Relaxed structures from a DFT study of N on O's site near the interface of amorphous Al2O3 on amorphous InGaZnO4

They can include metastable forms and reference structures, such as a clean host or a free molecule. Learned potentials proposed many of the starting structures, and made any amorphous part.

A periodic cell (Al104Ga40In40NO315Zn40, charge +2, net moment 1 μB), relaxed in HSE06:
540
Lattice="11 11 0 -11 11 0 0 0 25.6374" pbc="T T T"
O -3.376 9.374 0.226
O 7.542 9.538 0.211
O 0.297 9.913 0.22
O 0.218 20.843 0.174
Ga -2.632 3.718 0.292
O -1.443 17.254 0.317
In 2.661 3.971 0.488
In 2.686 14.945 0.491
O -5.231 7.184 0.637
O 5.754 7.261 0.604
Zn 6.818 11.246 0.627
Zn -7.457 11.511 0.73
Zn 3.509 11.563 0.653
Zn -4.414 10.771 0.867
In 3.633 7.548 1.039
O 1.454 18.781 0.958
Ga -5.273 5.3 1.099
O -1.98 5.299 1.055
In -0.003 6.097 1.12
In -7.305 7.583 1.071
O 1.425 7.682 1.091
In -1.529 9.054 1.079
O -5.135 14.176 1.075
Ga -5.231 16.386 1.055
O 5.807 14.231 1.19
In -1.697 20.08 1.222
O 3.919 5.421 1.26
O 3.865 16.45 1.304
Zn -0.091 13.989 1.436
O 3.363 9.808 1.55
O -1.924 14.712 1.532
In 0.335 17.148 1.473
O -1.84 2.657 1.612
Zn 0.079 2.826 1.599
O -7.699 9.749 1.621
O 0.061 12.064 1.565
O -7.948 13.212 1.627
O 0.414 0.854 1.72
O 2.992 13.208 1.651
Zn 1.495 9.59 1.791
Zn -9.585 9.703 1.832
O 0.974 4.444 2.159
O -5.564 11.323 2.227
O 5.785 11.304 2.323
O 0.941 15.368 2.338
O -1.284 7.48 2.51
Ga -5.14 13.088 2.506
O -2.168 10.426 2.6
O 8.829 10.545 2.601
Ga 5.852 13.115 2.589
O -1.343 18.435 2.719
O -4.521 16.6 2.84
O -4.574 5.58 2.88
Zn -2.519 5.772 2.905
O -6.601 7.737 3.102
O 4.361 7.72 3.062
Ga -0.618 11.303 3.07
Ga 10.408 11.289 3.145
Zn -2.556 16.954 3.262
O 0.454 9.739 3.446
In 4.319 9.902 3.429
Ga -8.073 13.026 3.441
Zn -2.121 13.952 3.404
Zn -2.107 2.858 3.513
In -6.689 9.896 3.518
O -3.651 12.854 3.515
Ga 2.894 13.036 3.465
O 0.425 20.691 3.528
O 1.13 17.707 3.601
O 1.151 6.708 3.659
O 7.213 13.031 3.82
Ga 1.429 4.864 3.927
Ga -0.184 7.947 3.923
O -6.294 13.653 3.869
O 4.643 13.681 3.895
Zn -5.907 15.679 3.979
Zn 5.039 15.716 4.031
O 2.923 11.333 4.083
O -8.074 11.352 4.138
Ga 1.378 15.826 4.087
Ga -0.194 18.956 4.057
In 7.426 10.923 4.234
O -1.7 4.554 4.262
Zn 2.946 7.119 4.26
In -4.877 7.411 4.326
O -4.827 9.485 4.342
O -0.888 12.587 4.317
O -1.688 15.561 4.338
Zn 2.983 18.094 4.275
O 1.713 3.003 4.362
In 6.021 7.373 4.358
O 6.052 9.422 4.439
In -3.359 10.946 4.388
O -0.84 1.462 4.52
O 3.29 5.174 4.535
O 1.754 13.973 4.512
O 3.231 16.185 4.603
Zn -9.342 10.178 5.05
Zn 1.643 10.153 5.005
O -3.039 6.963 5.09
O -7.995 8.812 5.137
O 3.032 8.824 5.134
O -3.115 17.897 5.103
Ga 5.711 13.409 5.541
O -4.75 15.147 5.501
O 8.809 10.067 5.585
Ga -5.354 13.402 5.583
Zn 0.095 13.728 5.649
O 6.192 15.204 5.557
Zn 0.144 2.967 5.663
O -0.291 8.101 5.707
O 0.883 4.906 5.819
O -0.303 19.08 5.833
O -2.084 10.206 5.855
O 0.847 15.892 5.929
In -2.727 5.033 5.969
O 6.622 11.909 5.996
O -4.356 11.96 5.998
In -2.733 15.967 6.044
O -5.914 6.856 6.102
O 5.083 6.811 6.16
In 2.788 4.046 6.349
In 2.763 14.967 6.398
In 9.813 11.551 6.574
O -6.918 13.307 6.574
O 4.14 13.277 6.6
Zn 0.324 6.516 6.691
In -2.229 8.247 6.688
O -10.128 10.733 6.744
In -2.284 19.24 6.684
O 0.989 10.686 6.767
Zn 0.312 17.497 6.828
O -1.266 2.611 7.049
In -7.094 8.291 6.964
In 3.919 8.292 6.955
Zn -8.306 11.928 7.137
Zn 2.762 11.882 7.123
O -1.287 13.514 7.134
O 1.478 2.565 7.19
In -1.052 11.396 7.188
O 1.457 13.48 7.212
O -6.81 10.39 7.316
O 4.216 10.369 7.341
Zn -5.361 5.395 7.378
O -1.533 6.271 7.377
O -1.592 17.282 7.426
Zn -5.369 16.422 7.468
O 1.84 7.594 7.593
O 1.775 18.672 7.64
In -4.598 10.839 7.744
In 6.389 10.824 7.72
O -3.546 4.456 7.799
O -3.952 8.82 7.811
O 7.06 8.809 7.841
O -3.596 15.446 7.848
Ga 0.932 9.189 7.876
Ga 0.836 20.277 7.915
O 3.981 4.492 7.983
O 3.993 15.472 7.99
O 8.45 11.422 8.214
O -0.802 8.944 8.458
O -2.644 11.395 8.549
In 8.088 13.575 8.519
O -4.978 12.914 8.634
In -2.967 13.571 8.585
Ga -6.65 13.73 8.565
Ga 4.414 13.701 8.561
O -0.861 20.011 8.613
O 6.086 12.894 8.675
In 0.248 3.039 8.824
In 0.222 14.053 8.805
Zn -2.401 5.517 9.022
O -6.79 8.325 9.058
O 4.226 8.308 9.062
O 3.336 12.145 9.116
O -7.701 12.178 9.101
Zn -2.476 16.547 9.068
Ga -7.117 10.219 9.206
Ga 3.905 10.197 9.238
O -5.097 6.115 9.266
O -0.115 11.989 9.316
O 5.924 6.1 9.354
O 1.995 9.723 9.35
O -9.025 9.763 9.353
O -0.039 1.09 9.51
Zn 2.279 7.556 9.593
In -4.687 8.141 9.646
Zn 2.262 18.598 9.61
O -1.55 3.798 9.651
In 6.305 8.149 9.684
O -1.556 14.842 9.66
O 5.71 10.387 9.846
O -5.347 10.426 9.857
O 1.665 3.924 10.026
Zn 1.617 11.509 10.013
O 1.624 14.908 10.029
Ga -1.008 7.969 10.067
In 9.355 10.989 10.081
Zn -9.348 11.509 10.133
O -2.661 7.088 10.195
Ga -1.004 18.927 10.161
O -2.679 18.102 10.257
Ga 4.704 5.282 10.446
O 0.479 6.962 10.386
O -6.506 14.424 10.392
O 4.49 14.432 10.37
Ga 4.697 16.29 10.353
O 0.483 17.931 10.42
In -1.66 11.247 10.539
Zn -4.998 12.347 10.56
Zn 6.121 12.273 10.584
O 8.066 12.553 10.62
O -3.079 12.785 10.718
O 3.218 6.417 10.807
O 3.202 17.397 10.781
Ga 2.83 3.037 11.219
Ga 2.842 14.017 11.172
O -1.251 9.376 11.29
O -1.24 20.393 11.32
In 1.179 5.357 11.612
O 2.087 12.412 11.611
In 1.202 16.342 11.644
In -1.803 2.883 11.745
O -8.843 12.418 11.706
In -1.863 14.094 11.744
O -7.609 9.339 11.844
O 3.406 9.364 11.854
O -5.564 5.922 12.016
Zn -3.447 6.291 11.953
Ga -6.771 7.506 11.981
Ga 4.227 7.517 12.02
O -5.093 8.467 11.955
O 5.911 8.462 11.994
Zn -3.507 17.389 12.019
O 5.422 5.928 12.095
O -0.041 3.702 12.265
O -5.782 12.215 12.286
O 5.219 12.238 12.257
O -0.056 14.706 12.321
O -2.888 4.542 12.397
Zn -5.982 10.318 12.362
Zn 5.008 10.339 12.417
O 2.831 4.274 12.539
O -0.908 12.034 12.465
O 2.81 15.203 12.547
O -2.909 15.668 12.499
O -0.887 1.082 12.766
Ga 0.888 12.253 12.968
Ga 0.935 1.257 13.058
Ga -1.195 8.907 13.092
Ga -1.198 19.971 13.132
O -2.694 7.758 13.211
Ga -8.707 9.104 13.327
Ga 2.286 9.124 13.325
O -2.7 18.807 13.261
O 0.548 8.281 13.427
Zn 4.34 15.891 13.415
O 0.539 19.283 13.433
Zn 4.346 4.868 13.49
O 3.248 7.382 13.541
O 3.259 18.336 13.509
O 0.586 5.627 13.651
Ga -5.027 13.015 13.709
Ga 5.924 13.056 13.706
O 0.6 16.622 13.674
Ga -4.308 8.434 13.765
Ga 6.687 8.466 13.821
O -3.161 13.208 13.786
O 7.775 13.195 13.777
O -9.464 10.74 13.904
O 1.504 10.765 13.871
O 5.873 14.863 14.035
Al 0.078 4.001 14.056
Al -3.239 4.064 14.056
O -4.718 10.189 14.067
O 6.228 10.21 14.091
O -5.12 14.81 14.053
Al 0.039 15.018 14.122
Al -3.276 15.102 14.125
O 1.009 2.523 14.332
O 0.783 13.402 14.356
O -1.486 9.993 14.547
O 9.492 9.961 14.627
Al 0.652 6.991 14.662
Al 0.646 18.001 14.671
O -1.547 3.8 14.831
In -1.684 12.101 14.808
In 9.294 12.086 14.79
O -1.596 14.863 14.895
O -3.513 5.578 15.033
O -7.881 9.223 15.098
O 3.079 9.259 15.119
O -3.566 16.609 15.101
O -5.26 7.588 15.202
Al -7.35 7.496 15.315
Al 3.625 7.533 15.348
O 5.733 7.636 15.264
O 4.121 16.682 15.342
O 4.124 5.719 15.363
O -5.638 12.449 15.397
O 5.297 12.466 15.381
O -0.805 7.27 15.596
Al -9.046 10.432 15.642
Al 1.903 10.465 15.621
O -0.798 18.248 15.634
Al -4.788 10.921 15.672
Al 6.166 10.954 15.691
O 3.091 3.41 15.827
Al -5.167 5.658 15.788
O 1.968 6.782 15.769
O 3.038 14.385 15.802
O 1.98 17.779 15.757
Al -5.194 16.735 15.89
Al -1.185 9.007 16.025
O 0.659 15.258 16.038
Al 1.425 2.525 16.075
O 0.685 4.269 16.084
Al 2.457 5.053 16.094
Al -2.359 6.506 16.052
Al 1.36 13.515 16.085
Al 2.444 16.043 16.066
Al -2.358 17.507 16.078
Al -1.169 19.987 16.086
O -3.151 11.319 16.232
O 7.808 11.335 16.222
O -2.824 8.272 16.327
O -8.749 11.994 16.298
O 2.206 12.005 16.314
O 8.185 8.257 16.387
O 0.44 9.701 16.371
Al -6.386 13.77 16.409
Al 4.572 13.772 16.413
O 0.48 20.657 16.365
O -0.459 1.876 16.46
O -0.52 12.893 16.51
Al -1.16 3.581 16.651
Al -1.224 14.591 16.708
O -5.452 9.741 16.781
O 5.521 9.773 16.818
O -5.268 15.128 16.812
O 5.742 15.096 16.776
Al -4.496 8.195 16.908
Al 6.51 8.245 16.959
O -2.044 5.152 17.18
O 8.092 13.822 17.226
O -2.081 16.172 17.238
O -4.315 6.373 17.333
O -7.021 7.659 17.27
O 3.947 7.686 17.297
O -2.951 13.833 17.268
O -4.366 17.413 17.421
Al -3.705 4.334 17.595
O -8.266 10.152 17.682
O 2.708 10.191 17.721
Al -3.73 15.358 17.651
Al -6.802 9.308 17.814
Al 4.165 9.334 17.847
Al -3.103 12.168 17.78
Al 7.896 12.173 17.773
O 2.489 16.209 17.837
O 2.534 5.212 17.862
O -6.713 12.92 17.907
O 4.268 12.95 17.929
O 1.553 2.576 18.049
Al 0.974 9.604 18.083
Al -8.368 12.04 18.124
Al 2.615 12.067 18.149
O 1.508 13.593 18.061
Al 0.991 20.574 18.07
Al 2.72 6.883 18.328
Al 2.735 17.874 18.292
O -0.66 3.517 18.482
O -0.701 14.535 18.538
O 1.371 18.934 18.543
O -0.813 20.095 18.544
Al -0.106 1.787 18.605
Al 1.162 4.3 18.629
O 1.373 7.966 18.555
O -0.808 9.102 18.557
O -4.517 11.525 18.642
O 6.478 11.566 18.648
O -4.269 8.467 18.693
O 6.745 8.526 18.733
O 9.33 11.815 18.733
Al -0.129 12.813 18.671
Al 1.155 15.311 18.666
O -10.118 11.201 18.808
O 0.837 11.226 18.85
O -1.695 11.845 18.785
O 0.141 5.751 18.888
O 0.115 16.738 18.984
Al -3.772 6.762 19.12
Al -1.521 5.048 19.188
Al -3.794 17.823 19.175
O -3.511 4.743 19.308
O -2.04 6.833 19.308
Al -0.295 7.443 19.262
Al -1.555 16.062 19.288
Al -0.3 18.449 19.286
Al -5.908 12.48 19.431
O -3.542 15.747 19.369
O -2.059 17.846 19.375
Al 5.104 12.529 19.467
O -6.43 9.352 19.597
O 4.538 9.369 19.626
Al -1.5 10.315 19.636
Al 9.477 10.31 19.639
Al -4.602 9.95 19.756
Al 6.37 9.999 19.792
O 3.464 6.741 19.937
O -7.636 11.848 19.873
O 3.323 11.907 19.889
O 3.508 17.735 19.884
O 1.888 4.232 20.338
O -5.014 6.377 20.337
O 1.937 15.241 20.325
O 0.466 1.907 20.42
O 5.947 6.412 20.373
O -5.06 13.81 20.393
O 5.999 13.811 20.44
O -2.992 10.138 20.472
O 7.99 10.213 20.501
O 0.453 12.95 20.484
Al -6.123 7.755 20.659
Al 4.836 7.796 20.719
Al -10.022 11.197 20.69
Al 0.965 11.223 20.734
O -8.94 9.748 20.831
O 2.049 9.772 20.845
Al -4.89 15.641 20.756
Al 6.191 15.619 20.773
O -1.204 4.699 20.915
Al -7.25 10.412 20.931
Al 3.735 10.488 20.941
O -5.397 11.336 20.889
O 5.554 11.375 20.882
Al 2.958 5.468 21.043
O 0.119 7.468 20.989
Al 3 16.486 21.016
O 0.13 18.517 20.995
O -0.566 10.383 21.08
O -1.292 15.741 21.054
O -0.547 21.378 21.059
O -4.783 8.768 21.417
O 6.192 8.819 21.433
Al 1.315 2.976 21.456
Al 1.334 14.044 21.488
O 4.374 4.54 21.622
O 4.41 15.585 21.631
Al 1.673 8.163 21.744
Al -4.462 12.687 21.689
Al 1.68 19.174 21.741
Al 0.085 5.761 21.772
Al 6.61 12.677 21.797
Al 0.115 16.825 21.841
O -7.321 8.285 21.941
O 3.606 8.262 21.982
O 1.838 6.268 22.137
Al -3.358 9.52 22.073
Al 7.577 9.653 22.121
O 1.912 17.345 22.095
O -2.789 13.224 22.184
O 8.284 13.333 22.236
O -3.765 4.824 22.282
Al -2.261 14.987 22.315
O -3.888 15.774 22.298
Al -2.072 4.169 22.372
O -9.987 11.46 22.514
O -8.303 13.419 22.5
O 2.71 13.455 22.494
O 0.442 3.928 22.616
O 0.983 11.446 22.555
O 0.577 15.106 22.631
O -7.124 10.892 22.739
Al -0.376 10.175 22.84
O 3.835 10.951 22.752
Al -0.389 21.264 22.845
O -1.917 8.981 22.933
Al -6.846 14.318 22.886
Al 4.162 14.368 22.893
O 9.075 9.163 22.96
O -3.878 11.041 23.035
O 6.989 11.132 23.004
O -1.155 5.885 23.076
O -5.429 13.244 23.086
O 5.628 13.404 23.114
O -0.854 17.2 23.228
O 0.775 8.817 23.256
Al -8.522 11.812 23.303
Al 2.445 11.877 23.311
O 0.798 19.873 23.296
Al -6.723 7.939 23.54
O 4.955 6.424 23.589
O -5.881 6.46 23.595
Al 4.141 7.933 23.606
Al -5.605 10.814 23.649
Al -4.465 16.808 23.642
Al -4.368 5.695 23.695
Al -1.651 7.402 23.742
Al 5.33 10.877 23.699
Al -2.593 12.236 23.692
Al -1.774 18.544 23.666
Al 8.687 12.7 23.855
O -3.522 18.287 23.915
O -1.734 14.854 24.033
O -1.104 11.383 24.108
O -1.654 3.504 24.201
O -3.335 7.072 24.175
O -5.476 9.115 24.15
O 5.343 9.167 24.2
O 10.001 11.531 24.155
Al 0.142 3.859 24.312
Al 0.043 15.139 24.285
O -7.952 8.195 24.737
O -6.893 14.406 24.655
O 4.102 14.51 24.659
O 2.847 8.082 24.754
Al 1.063 8.389 24.995
O -8.853 11.388 24.956
O 2.08 11.651 24.977
O -3.484 13.018 25.02
Al -5.337 13.468 25.018
Al 5.743 13.683 25.012
Al 1.356 19.65 24.962
O -4.284 4.571 25.105
Al -4.365 8.128 25.121
Al 6.575 8.287 25.114
O 1.05 5.06 25.204
O -0.695 7.643 25.219
O -5.776 11.685 25.196
O 5.159 11.849 25.195
O 7.508 12.962 25.186
O 0.307 13.602 25.171
O -4.199 15.851 25.151
O 0.614 2.49 25.312
Al 0.322 11.785 25.397
O 1.088 16.08 25.376
Al 0.415 0.682 25.461
N -1.398 18.499 25.511
Ga -2.779 14.692 25.579
